DFT results

| compound | system | method | remark | lower limit of log10 of the uptake-rate ratio W(110)/SiO₂ at 250 °C | lower limit of log10 of the uptake-rate ratio W(110)/SiO₂ at 350 °C | upper limit of log10 of the uptake rate on W(110) over that on SiO₂ at 250 °C | upper limit of log10 of the uptake rate on W(110) over that on SiO₂ at 350 °C |
|---|---|---|---|---|---|---|---|
| bare W(110) surface relative to amorphous SiO₂ with 4.1 OH nm⁻² | initial uptake of HfCl4 after the inhibitor benzaldehyde (100 Pa; a full layer wherever it stays), 10 Pa precursor partial pressure | transition-state theory on r2SCAN+rVV10 (no better than guessing on published processes) | this method missed its lab check on sticking probabilities; first steps on ideal surfaces, not a film's selectivity; one patch of a glass that a learned potential made; the limits are for a further step that takes 1 s or no time; the slab has a lower form; this approach missed its lab check on selectivity; uptake on W(110) is rough | -1.5 | -4.1 | 0.0 | 0.0 |